First-principles data

[rev-vdW-DF2] SiHOH adsorbed on Mo(321) (remark: some starts fell apart, so it may be short-lived): net Bader charge of the adsorbate = -0.46 e, work function change upon adsorption at one adsorbate per 1.11 nm² = 0.24 eV, top harmonic vibrational frequency of the adsorbed species = 3647 cm^-1
[r2SCAN+rVV10] Ta(NtBu)(NEt2)3 adsorbed on fluorinated α-Al2O3(0001), with 15.3 bridging F per nm², coverage 0.73 per nm², intact: net Bader charge of the adsorbate = 0.05 e, VL shift upon adsorption = -0.06 eV
[rev-vdW-DF2] Ru(C6H6)(chd) adsorbed on Ru(0001) precovered with 7.5 O per nm², 1.59 nm² cell, chd: 1,3-cyclohexadiene: net Bader charge of the adsorbate = 0.25 e, adsorbate-induced work function change = -1.59 eV, top harmonic vibrational frequency of the adsorbed species = 3084 cm^-1
[r2SCAN+rVV10] SiMeCl3 adsorbed on amorphous SiO2 with 4.1 OH per nm², coverage 0.69 per nm², intact (remark: one small patch, and a learned potential made the glass; the surface is metastable, as it has a lower form): net Bader charge of the adsorbate = 0.03 e, VL shift upon adsorption = -0.24 eV
[r2SCAN+rVV10] adsorbed MoF6 on a bare β-Ga2O3 (010) surface, coverage 0.73 per nm², intact (remark: partly dissociated, with a bond stretched by over 18%; the surface is metastable, as it has a lower form; at best metastable, as a reacted form is lower in r2SCAN+rVV10; a bond of the surface opens): net Bader charge of the adsorbate = -0.64 e, VL shift upon adsorption = 0.70 eV
[r2SCAN+rVV10] adsorbed TaCl5 on amorphous HfO2 at an OH coverage of 6.7 groups per nm², coverage 0.84 per nm², intact (remark: one small patch, and a learned potential made the glass; a bond of the surface opens): net Bader charge of the adsorbate = -0.29 e, VL shift upon adsorption = 1.67 eV
[rev-vdW-DF2] CO on Ir(111) with 3.9 preadsorbed CH per nm², 1.03 nm² cell: net Bader charge of the adsorbate = -0.14 e, adsorbate-induced work function change = 0.16 eV, top harmonic vibrational frequency of the adsorbed species = 1987 cm^-1
[r2SCAN+rVV10] CoCp(CO)2 adsorbed on bare RuAl(110), coverage 1.00 per nm², intact: net Bader charge of the adsorbate = -1.54 e, work function shift upon adsorption = -0.58 eV
[rev-vdW-DF2] CH3O/PtSi(011), Si-terminated, axes b < a < c: net Bader charge of the adsorbate = -0.78 e, work function change upon adsorption at one adsorbate per 1.58 nm² = -0.19 eV, top harmonic vibrational frequency of the adsorbed species = 3031 cm^-1
[r2SCAN+rVV10] 1,3-dimethylimidazol-2-ylidene adsorbed on Si(100)-(2×1), with one Cl on each dimer atom, coverage 0.85 per nm², intact (remark: a bond of the surface opens): net Bader charge of the adsorbate = 0.02 e, VL shift upon adsorption = -1.54 eV
[rev-vdW-DF2] SiFCH3/W(110) adsorption system: net Bader charge of the adsorbate = -0.34 e, work function change upon adsorption at one adsorbate per 1.14 nm² = -0.19 eV, top harmonic vibrational frequency of the adsorbed species = 3030 cm^-1
[r2SCAN+rVV10] atomic O adsorbed on graphite(0001), coverage 0.77 per nm²: net Bader charge of the adsorbate = -0.87 e, work function shift upon adsorption = 0.29 eV, adsorbate magnetic moment, Hirshfeld spin analysis, magnitude = 0.00 μB